First-principles data

Within transition-state theory on rev-vdW-DF2//r2SCAN+rVV10 (no better than guessing on published processes), the initial uptake of HfCl4 after the inhibitor 3-hexyne (100 Pa; a full layer wherever it stays) on pristine Cu(111) against a β-Si$_3$N$_4$(0001) surface carrying 6.0 OH and 6.0 NH groups per nm² (precursor at 10 Pa) (remark: this method missed its lab check on sticking probabilities; first steps on ideal surfaces, not a film's selectivity; the limits are for a further step that takes 1 s or no time; the slab has a lower form; this approach missed its lab check on selectivity; uptake on Cu(111) is rough; uptake on hydroxylated Si3N4 may be too low) is found to have a lower bound on log₁₀(r_Cu(111)/r_Si$_3$N$_4$) for hydroxylated Si$_3$N$_4$ at 150 °C of -8.8, a lower bound on log₁₀(r_Cu(111)/r_Si$_3$N$_4$) for hydroxylated Si$_3$N$_4$ at 250 °C of -5.3, a lower bound on log₁₀(r_Cu(111)/r_Si$_3$N$_4$) for hydroxylated Si$_3$N$_4$ at 350 °C of -3.3, a log₁₀ of uptake rate on Cu(111) over hydroxylated Si$_3$N$_4$ (upper limit, 150 °C) of 9.2, a log₁₀ of uptake rate on Cu(111) over hydroxylated Si$_3$N$_4$ (upper limit, 250 °C) of 5.9 and a log₁₀ of uptake rate on Cu(111) over hydroxylated Si$_3$N$_4$ (upper limit, 350 °C) of 7.7.